Computed values

Calculations on cubic La$_6$YTh in Fm$\bar{3}$m with PBEsol yield a D$_{calc}$ of 7.25 g/cm³ and a N(E$_F$) of 1.83 per eV per atom.

With r²SCAN+rVV10, we obtain for cubic CsInF$_3$ in Fm$\bar{3}$m a magnetic moment per atom of 0.00 μB per atom.

Calculations on Ba2Sr2Ti3GeO12 in R-3m with r2SCAN yield a G-modulus of 104 GPa and an E-modulus of 256 GPa.

Calculations on orthorhombic AgInTe$_2$ in Pmc2$_1$ with HSE06 yield a magnetic moment per atom of 0.00 μB per atom.